Within HSE06, magnesium beryllium cadmium telluride (Mg$_2$BeCd$_3$Te$_6$) in P3m1, #156 ((0001) biaxial strain, ε$_∥$ = -1.5%, ε$_⊥$ = 0) is found to have an electron effective mass of 0.15 m₀.
MnFeGe in Pmmn (+2.4% biaxial strain in the (001) plane) was studied in HSE06, where its D(E) averaged from about 0.2 eV below to about 0.2 eV above E$_F$ equals 0.395 states/eV per atom, its spin polarization near the Fermi level equals -5.75 % and its largest on-site spin moment equals 3.738 μ_B.
BaNiSe2O8 in R-3 was studied in r2SCAN, where its computed bandgap equals 3.11 eV.
Within HSE06, rubidium sodium arsenide (RbNa$_5$As$_2$) in Immm, #71 (biaxial ε$_∥$ = -0.5%, (010) plane) is found to have a maximum first-shell bond length around rubidium of 3.810 Å and an ε$_⊥$ (normal to the (010) plane) of 0.164 %.
Within r2SCAN+D3(BJ), Pt$_2$Zr$_2$Se$_5$Te$_3$ in P3m1, #156 is found to have an average volume per atom of 25.0 A^3/atom.
Within SevenNet-0 (machine-learned potential), ruthenium silver fluoride (RuAgF$_6$) in P$\bar{3}$1c, #163 is found to have an average volume per atom of 15.7 A^3/atom.
copper hafnium titanium arsenide (Cu$_6$Hf$_2$TiAs$_6$) in P$\bar{3}$1m, #162 was studied in HSE06, where its D(E) averaged from about 0.4 eV below to about 0.4 eV above E$_F$ equals 0.172 states/eV per atom.
Within HSE06, C$_6$H$_8$Cl$_2$N$_2$Ni in P2/c, #13 is found to have a computed lowest direct band-gap energy E$_{dir}$ of 3.754 eV.
H$_3$PSe$_4$ in Cm, #8 was studied in PBEsol+D3(BJ) (remark: doubtful), where its electron effective mass equals 1.28 m₀.
Within RS-DDH, C$_{12}$H$_{11}$Cl$_3$CoN$_6$ in P$\bar{1}$, #2 (under 1 GPa pressure) is found to have a magnetic moment of 0.09 μ_B/atom.
gadolinium zinc silicide (GdZnSi) in P$\bar{6}$m2, #187 was studied in SCAN+rVV10, where its computed bandgap equals 0.00 eV.
Cs2PdF3Br in Amm2 was studied in r2SCAN, where its formation energy from the elements equals -2.18 eV per atom.
molybdenum vanadium nitride (Mo$_4$VN$_4$) in I4/m, #87 was studied in r2SCAN, where its formation energy from the elements equals -0.48 eV per atom.
Within HSE06, calcium lanthanum niobium oxide (CaLa$_2$Nb$_2$O$_9$) in I4/mmm, #139 is found to have a computed lowest direct band-gap energy E$_{dir}$ of 3.275 eV.
La4Zn4Mg3In in Pm (on the lattice of La4Zn4Al3In) was studied in HISS, where its computed bandgap equals 0.00 eV.
Within HSE06, Hg$_2$Sn$_4$S$_3$Te$_3$ in Pm, #6 is found to have a computed bandgap of 0.86 eV.
Within r2SCAN, CuHgScTe3 in #8 is found to have an average volume per atom of 32.0 A^3/atom.
Within rev-vdW-DF2, CaGeCl$_4$ in C2/m, #12 is found to have a formation energy from the elements of -1.75 eV per atom.
Within HSE06, magnesium nickel palladium oxide (Mg$_2$NiPdO$_6$) in R3, #146 is found to have a computed lowest direct band-gap energy E$_{dir}$ of 2.953 eV.
Within PET-OMat-S (machine-learned potential), barium copper phosphide (Ba$_3$Cu$_2$P$_4$) in C2/m, #12 is found to have a lowest zone-center optical phonon frequency (negative if imaginary) of 74.11 cm-1.
MnNi8Pt2Pd in Amm2 was studied in PBEsol, where its formation energy from the elements equals -0.07 eV per atom.
Within r2SCAN+SOC, cesium sodium vanadium iodide (Cs$_2$NaVI$_6$) in P$\bar{3}$m1, #164 (+4.5% shear, axes [1$\bar{1}$00] and [0001]) (remark: doubtful: the run may have ended in a false, metastable or unconverged electronic or spin state) is found to have a D(E) averaged from about 0.2 eV below to about 0.2 eV above E$_F$ of 0.558 states/eV per atom.
yttrium scandium silicide (YSc$_2$Si$_4$) in Immm, #71 was studied in r2SCAN, where its θ$_D$ from the mean sound velocity equals 535.3 K.
the Ti-In-Bi compound Ti$_6$InBi in Pm$\bar{3}$, #200 was studied in PBEsol, where its average volume per atom equals 17.7 A^3/atom.
hafnium zirconium molybdenum oxide (HfZrMo$_4$O$_{16}$) in C2, #5 (biaxial ε$_∥$ = +1%, (001) plane) was studied in vdW-DF2, where its electron effective mass equals 1.73 m₀.
lithium gallium sulfide (LiGaS$_2$) in I$\bar{4}$2d, #122 was studied in r2SCAN, where its formation energy from the elements equals -1.20 eV per atom.
Within PBEsol+D3, orthorhombic CaCl$_2$ in Pnnm, #58 is found to have a computed lowest direct band-gap energy E$_{dir}$ of 5.361 eV. Experimentally, it has a band gap of 10.5 eV (single crystal, XPS and quantum yield).
Within SOGGA, C$_2$H$_7$N$_3$S$_2$ in P$\bar{1}$, #2 is found to have a computed bandgap of 1.46 eV.
BiSn$_2$SbTe$_5$ in P1, #1 (P1-type order, 33% pairs of dissimilar atoms) was studied in PET-OMat-S (machine-learned potential), where its average volume per atom equals 35.5 A^3/atom.
BiCu$_2$LaO$_2$Te$_2$ in Cm, #8 was studied in SOGGA (remark: doubtful: it includes the strain energy of another functional's geometry), where its formation energy from the elements equals -1.23 eV per atom.
Within PBEsol, Cd4S3Se in Pm is found to have an average volume per atom of 25.6 A^3/atom.
La$_4$AsPTe$_2$ in Pmm2, #25 (biaxial ε$_∥$ = -3%, (001) plane) was studied in PET-MAD-S 1.6 (machine-learned potential), where its average volume per atom equals 30.2 A^3/atom.